Within MS1, Cr1 Ir2 (space group I4/mmm) is found to have a near-Fermi-level density of states (DOS, window half-width ≈ 0.4 eV) of 0.871 states/eV per atom. Within HSE06 hybrid DFT, Co1 Pd1 Si2 Zr1 (space group F222) (ordered variant in I-4m2) is found to have a near-Fermi-level density of states (DOS, window half-width ≈ 0.4 eV) of 0.446 states/eV per atom. Within r2SCAN meta-GGA, Ta2Re2STe7 (space group P3m1) (on the lattice of V2Re2STe7) is found to have a near-Fermi-level density of states (DOS, window half-width ≈ 0.4 eV) of 0.493 states/eV per atom, a near-E_F spin polarization of 14.92 % and a maximum atom-resolved spin moment of 0.799 μ_B. Co2Ni3Cu2Al7 (space group Amm2) was studied in LDA (VWN), where its near-Fermi-level density of states (DOS, window half-width ≈ 0.4 eV) equals 0.387 states/eV per atom. TaIrP (space group Pnma) was studied in BLYP, where its near-Fermi-level density of states (DOS, window half-width ≈ 0.4 eV) equals 0.649 states/eV per atom. BaYSi4 (space group P6/mmm) was studied in OFR2, where its near-Fermi-level density of states (DOS, window half-width ≈ 0.4 eV) equals 0.473 states/eV per atom. Ba1 Fe4 In1 O7 (space group F-43m) was studied in r2SCAN meta-GGA (remark: not the ground state), where its near-Fermi-level density of states (DOS, window half-width ≈ 0.4 eV) equals 0.520 states/eV per atom, its near-E_F spin polarization equals -99.56 % and its maximum atom-resolved spin moment equals 3.728 μ_B. 1T-vanadium(IV) telluride (space group P-3m1) (FM ordering) was studied in DFT (PBEsol), where its near-Fermi-level density of states (DOS, window half-width ≈ 0.4 eV) equals 0.853 states/eV per atom, its near-E_F spin polarization equals 43.67 % and its maximum atom-resolved spin moment equals 1.129 μ_B.